PBEsol on r2SCAN geometries run on W [Pm-3n], Mo on W's site, the lowest of the inequivalent sites (remark: not checked against measurements) finished: dissolution energy of Mo, referenced to bulk Mo = 0.07 eV
r2SCAN run on AlN2Ti [I41/amd], V_Ti–C complex, C next to 1 N, one Al atom moved from its own site to a site of Ti, host N displaced off the lattice sites, including the vacancy's formation, C taken from CH4 with release of H2, removed Ti referred to the pure element (remark: not checked against measurements; a site further from the vacancy may bind it more) finished: dissolution energy neglecting zero-point vibrations = 8.22 eV, dissolution energy including zero-point vibrational energy = 7.70 eV
r2SCAN run on ZrSi2 (zirconium disilicide) [Cmcm], V_Si–C complex, the lowest of the inequivalent Si sites, C next to 2 Si, including the vacancy's formation, C taken from diamond, removed Si referred to the pure element (remark: not checked against measurements) finished: dissolution energy neglecting zero-point vibrations = 1.97 eV
RPBE on r2SCAN geometries run on NbB2 (niobium diboride) [P6/mmm], Os_B center (remark: not checked against measurements) finished: defect formation energy of dissolved Os, chemical potentials fixed by bulk Os and bulk B = 3.51 eV
PBEsol on r2SCAN geometries run on interstitial Rh in a-SiOₓ with stoichiometry parameter x = 1.75, q = +1, midgap Fermi level, mean over the most stable site in each supercell (remark: not checked against measurements; the glass is a bond-switching model) finished: heat of solution relative to bulk Rh = 2.77 eV, incorporation energy relative to an isolated Rh atom = -3.90 eV
RPBE on r2SCAN geometries run on V2AlC (vanadium aluminium carbide) [P63/mmc], Li_V center (remark: not checked against measurements) finished: defect formation energy of dissolved Li, chemical potentials fixed by bulk Li and bulk V = 1.84 eV
PBEsol on rescaled r2SCAN geometries run on MoSi2 (moly disilicide) [I4/mmm], F_i center, preferred site, F chemical potential from F2(g) (remark: not checked against measurements) finished: dissolution energy neglecting zero-point vibrations = 2.53 eV, ZPE-corrected solution energy (ZPE from r2SCAN) = 2.57 eV
r2SCAN+rVV10 on r2SCAN geometries run on Hf interstitial in hydrogenated amorphous silicon nitride (a-SiN:H, 20 at.% H), q = +3, midgap Fermi level, mean over the most stable site in each supercell (remark: not checked against measurements; the glass is a bond-switching model; the guest binds to a flaw of the glass in some cells) finished: heat of solution relative to bulk Hf = 2.60 eV, incorporation energy relative to an isolated Hf atom = -4.09 eV
PBEsol on r2SCAN geometries run on Ti2CN [I41/amd], Au on C's site, an ordered alloy (remark: not checked against measurements) finished: solution energy of Au relative to bulk Au and diamond = 5.72 eV
PBEsol on r2SCAN geometries run on N6Ta5 [P63/mcm], Pd_N center (remark: not checked against measurements) finished: dissolution energy of Pd with bulk Pd and N2 as reference states = 3.75 eV
HSE06 on r2SCAN geometries run on interstitial Mo in amorphous TeO2, q = +4, midgap Fermi level, mean over the most stable site in each supercell (remark: not checked against measurements; a learned potential made the glass) finished: incorporation energy relative to an isolated Mo atom = -6.24 eV
PBEsol on rescaled r2SCAN geometries run on AlIr [Pm-3m], V_Ir–I complex, 8 Al and 6 Ir around I, counting Ir vacancy formation relative to pure Ir, I supplied by HI with loss of H2 (remark: not checked against measurements; the real crystal is probably full of vacancies, unlike this ideal one) finished: dissolution energy neglecting zero-point vibrations = 7.40 eV, ZPE-corrected solution energy (ZPE from r2SCAN) = 7.41 eV
RPBE on r2SCAN geometries run on AuAl2 (purple gold) [Fm-3m], Rh_Al center (remark: not checked against measurements) finished: defect formation energy of dissolved Rh, chemical potentials fixed by bulk Rh and bulk Al = 0.88 eV
RPBE on r2SCAN geometries run on TiSi2 (titanium disilicide) [Cmcm], Pt_Si center, energetically preferred site among the inequivalent ones (remark: not checked against measurements) finished: defect formation energy of dissolved Pt, chemical potentials fixed by bulk Pt and bulk Si = -0.98 eV
optB86b-vdW on r2SCAN geometries run on NbSi2 (niobium disilicide) [P6222], Be_Nb center, Δμ_i ≤ 0 and vacancy E_f ≥ 0 as the only bounds on the rich limits, no limits from other compounds (remark: not checked against measurements) finished: solution energy of Be under Nb-rich conditions, relative to bulk Be = 3.63 eV, solution energy of Be under Si-rich conditions, relative to bulk Be = 2.03 eV
r2SCAN run on HfC (hafnium monocarbide) [Fm-3m], Rh_i center (remark: not checked against measurements; it pushes an atom of C off its site) finished: dissolution energy of Rh, referenced to bulk Rh = 7.43 eV
r2SCAN run on interstitial Si in amorphous W64B20N16, largest interstitial voids as initial sites, relaxed, arithmetic mean over sites (remark: not checked against measurements; a learned potential made the glass) finished: heat of solution relative to bulk Si = 0.03 eV
RPBE on r2SCAN geometries run on TaSi2 (tantalum disilicide) [P6222], Sc_Si center (remark: not checked against measurements) finished: defect formation energy of dissolved Sc, chemical potentials fixed by bulk Sc and bulk Si = 1.32 eV
optB86b-vdW on r2SCAN geometries run on MoN (molybdenum mononitride) [Pnma], Cr_Mo center, Δμ_i ≤ 0 and vacancy E_f ≥ 0 as the only bounds on the rich limits, no limits from other compounds (remark: not checked against measurements; the perfect host can distort, which makes this less sure) finished: solution energy of Cr under Mo-rich conditions, relative to bulk Cr = 0.13 eV, solution energy of Cr under N-rich conditions, relative to bulk Cr = -0.94 eV
PBEsol on r2SCAN geometries run on Al3Ru2 [I4/mmm], La_Ru center (remark: not checked against measurements) finished: defect formation energy of dissolved La, chemical potentials fixed by bulk La and bulk Ru = 4.13 eV
RPBE on r2SCAN geometries run on TaN (tantalum mononitride) [P-62m], Cu_Ta center, energetically preferred site among the inequivalent ones (remark: not checked against measurements; may not be converged with the cell's size) finished: defect formation energy of dissolved Cu, chemical potentials fixed by bulk Cu and bulk Ta = 3.20 eV
r2SCAN+rVV10 run on amorphous ZrSiO4, one H2 molecule, at one cell's lowest site, centred 2.79 Å from the nearest atom of the undisturbed glass, closest contact H to O 2.47 Å (remark: not checked against measurements; a learned potential made the glass) finished: insertion energy (from the gas phase, negative when bound) = -0.13 eV, zero-point correction to the dissolution energy = 0.07 eV
RPBE on r2SCAN geometries run on NiSi (nickel monosilicide) [Pnma], Os_Si center (remark: not checked against measurements) finished: defect formation energy of dissolved Os, chemical potentials fixed by bulk Os and bulk Si = 2.96 eV
optB86b-vdW on r2SCAN geometries run on ZrC (zirconium monocarbide) [Fm-3m], Pt_C center (remark: not checked against measurements) finished: solution energy of Pt relative to bulk Pt and diamond = 3.40 eV
optB86b-vdW on r2SCAN geometries run on RhSi (rhodium monosilicide) [Pnma], Zn_Rh center, Δμ_i ≤ 0 and vacancy E_f ≥ 0 as the only bounds on the rich limits, no limits from other compounds (remark: not checked against measurements) finished: solution energy of Zn under Rh-rich conditions, relative to bulk Zn = 1.94 eV, solution energy of Zn under Si-rich conditions, relative to bulk Zn = 0.37 eV
r2SCAN run on ZrN (zirconium mononitride) [Fm-3m], Ca_Zr center, Δμ_i ≤ 0 and vacancy E_f ≥ 0 as the only bounds on the rich limits, no limits from other compounds (remark: not checked against measurements) finished: solution energy of Ca under Zr-rich conditions, relative to bulk Ca = 0.31 eV, solution energy of Ca under N-rich conditions, relative to bulk Ca = -1.91 eV
rev-vdW-DF2 on r2SCAN+rVV10 geometries run on amorphous Y2Si2O7, one H2O molecule, at one cell's lowest site, centred 2.37 Å from the nearest atom of the undisturbed glass, closest contact H to O 1.75 Å (remark: not checked against measurements; a learned potential made the glass; for the intact gas, which may also react with the glass) finished: insertion energy (from the gas phase, negative when bound) = -0.92 eV
RPBE on rescaled r2SCAN geometries run on NbC (niobium(IV) carbide) [Fm-3m], O_i center, preferred site, O chemical potential from O2(g) (remark: not checked against measurements; the defect's cell may have distorted, which slightly raises its energy) finished: dissolution energy neglecting zero-point vibrations = 1.82 eV, ZPE-corrected solution energy (ZPE from r2SCAN) = 1.83 eV
optB86b-vdW on r2SCAN geometries run on RuAl (ruthenium monoaluminide) [Pm-3m], Y_Ru center, Δμ_i ≤ 0 and vacancy E_f ≥ 0 as the only bounds on the rich limits, no limits from other compounds (remark: not checked against measurements) finished: solution energy of Y under Ru-rich conditions, relative to bulk Y = 1.40 eV, solution energy of Y under Al-rich conditions, relative to bulk Y = 0.14 eV
r2SCAN run on an extra V atom in amorphous Ni60Nb40, relaxed from the largest voids, mean over sites (remark: not checked against measurements; a learned potential made the glass) finished: heat of solution relative to bulk V = 0.59 eV, solution energy at the saddle point of the lowest-barrier hop, relative to bulk V = 1.82 eV
RPBE on rescaled r2SCAN geometries run on AlOs [Pm-3m], V_Os–He complex, He neighbors: 8 Al + 6 Os, incl. vacancy formation energy, μ(He) from He(g), μ(Os) from elemental Os (remark: not checked against measurements) finished: dissolution energy neglecting zero-point vibrations = 2.91 eV, ZPE-corrected solution energy (ZPE from r2SCAN) = 2.99 eV
HSE06 on r2SCAN geometries run on additional nickel atom in an amorphous Si-rich SiN:H matrix with 13 atomic percent hydrogen, defect charge 0, energetically preferred site of each cell, arithmetic mean over cells (remark: not checked against measurements; the glass is a bond-switching model; the glass settled further in some cells) finished: incorporation energy relative to an isolated Ni atom = -2.72 eV